Calculations on ordered Hg0.4Zn0.5Cd0.1S0.6Te0.4 [Cm, No. 8] with SevenNet-0 (machine-learned potential) yield a ΔEf of -0.40 eV/atom.
With LDA, we obtain for AlGaSn2Te2 [P2/m] (remark: doubtful: it includes the strain energy of another functional's geometry) a ΔEf of -0.12 eV/atom.
Calculations on Hf3ZrTi2S4Se8 [P1] with HSE06+D3(BJ) (remark: doubtful: it includes the strain energy of another functional's geometry) yield a ΔEf of -1.54 eV/atom.
Calculations on ordered Cd0.25Hg0.75Te [Pmn21, No. 31] with r2SCAN yield a ΔEf of -0.28 eV/atom.
With r2SCAN+SOC, we obtain for Mg2Pd2In3 [C2/m] (remark: doubtful: it includes the strain energy of another functional's geometry) a ΔEf of -0.47 eV/atom.
With r2SCAN, we obtain for SrPtAs (strontium platinum arsenide) [P-6m2, No. 187] a ΔEf of -1.17 eV/atom.
With PBEsol, we obtain for intermetallic PtZn8 [I4/mmm, No. 139] a ΔEf of -0.14 eV/atom.
With r2SCAN+SOC, we obtain for intermetallic La3IrAu [Cmcm, No. 63] (remark: doubtful: it includes the strain energy of another functional's geometry) a ΔEf of -0.76 eV/atom.
Calculations on Cd3AlGa2As3Se3 [Cm] with HSE06 yield a ΔEf of -0.60 eV/atom.
Calculations on AgZn2GaS4 (silver zinc gallium sulfide) [I-42m, No. 121] with HSE06 yield a ΔEf of -0.80 eV/atom.
With MACE-MPA-0+D3(BJ) (machine-learned potential), we obtain for BaSrSnS4 [P21/m] a ΔEf of -1.55 eV/atom.
Calculations on La3YSi4 (lanthanum yttrium silicide) [Amm2, No. 38] with PBEsol yield a ΔEf of -0.81 eV/atom.
With PBEsol, we obtain for ordered Cd0.2Hg0.2Zn0.6S [Pm, No. 6] a ΔEf of -0.61 eV/atom.
With PET-MAD-S 1.6 (machine-learned potential), we obtain for SnPb4HgSe6 (tin lead mercury selenide) [C2, No. 5] a ΔEf of -0.54 eV/atom.
With PET-OMat-S (machine-learned potential), we obtain for intermetallic YAu3 [Pmmn, No. 59] a ΔEf of -0.74 eV/atom.
With PET-MAD-S 1.6 (machine-learned potential), we obtain for Pd3Cu [P63/mmc] a ΔEf of -0.06 eV/atom.
Calculations on ordered GaSe0.75S0.25 [Cm, No. 8] with vdW-DF2 (remark: doubtful: it includes the strain energy of another functional's geometry) yield a ΔEf of -0.57 eV/atom.
Calculations on intermetallic Hf8Co4CuRh3 [I4/mmm, No. 139] with PET-OMat-S (machine-learned potential) yield a ΔEf of -0.53 eV/atom.
With r2SCAN, we obtain for nickel(II) pyrovanadate [C2/m, No. 12] a ΔEf of -2.03 eV/atom.
With r2SCAN, we obtain for intermetallic CaAu4Cd2 [I4/mmm, No. 139] a ΔEf of -0.49 eV/atom.
Calculations on TaVMoC2 (tantalum vanadium molybdenum carbide) [R3m, No. 160] with optB88-vdW (remark: doubtful: it includes the strain energy of another functional's geometry) yield a ΔEf of -0.46 eV/atom.
With MACE-MPA-0 (machine-learned potential), we obtain for intermetallic CrFeCo2 [I-4m2, No. 119] a ΔEf of 0.06 eV/atom.
With PET-OMat-S (machine-learned potential), we obtain for intermetallic Zr6NbRh5 [Immm, No. 71] a ΔEf of -0.66 eV/atom.
With PET-OMat-S (machine-learned potential), we obtain for Hf5ZrB3N2 [P1] a ΔEf of -1.01 eV/atom.
With HSE06, we obtain for rubidium trichlorostannate [Amm2, No. 38] (remark: doubtful: it includes the strain energy of another functional's geometry) a ΔEf of -1.43 eV/atom.
With LDA, we obtain for Hf2ZnN (hafnium zinc nitride) [R-3m, No. 166] (remark: doubtful: it includes the strain energy of another functional's geometry) a ΔEf of -1.28 eV/atom.
Calculations on intermetallic CoSn4 [Ccce, No. 68] with LDA (remark: doubtful: it includes the strain energy of another functional's geometry) yield a ΔEf of -0.13 eV/atom.
With WC, we obtain for ordered In0.5Al0.5S [C2, No. 5] (remark: doubtful: it includes the strain energy of another functional's geometry) a ΔEf of -0.75 eV/atom.
With optPBE-vdW, we obtain for Sr2Pd3P3 (strontium palladium phosphide) [Immm, No. 71] a ΔEf of -0.92 eV/atom.
With r2SCAN, we obtain for ordered TaPbSe1.5S0.5 [Cm, No. 8] a ΔEf of -0.83 eV/atom.
With MACE-MPA-0 (machine-learned potential), we obtain for RbVN2 (rubidium vanadium nitride) [I-42d, No. 122] a ΔEf of -0.79 eV/atom.
With AM05, we obtain for intermetallic HfTaIr6 [Fm-3m, No. 225] (remark: doubtful: it includes the strain energy of another functional's geometry) a ΔEf of -0.73 eV/atom.